First-principles data

crystal & symmetry & case & method & result \\
\hline
OsAl & - & thin (110)-oriented layer, about 11 Å thick, with Fe for the outermost Os & WC & net moment 0.5 μB per atom \\
MgGa12 & Im-3 & - & r2SCAN meta-GGA & volume 18 Å³ per atom \\
L12 PdCu3 & Pm-3m & Sb substituting for Pd, 1 in 8 & SOGGA & density of states within about 0.4 eV of the Fermi level 0.306 states/eV per atom \\
rhombohedral PdPt$_{2}$Sb$_{2}$ & R$\bar{3}$m & (11$\bar{2}$0) slab, 8.0 Å film & r2SCAN meta-GGA & computed band gap 0.0 eV \\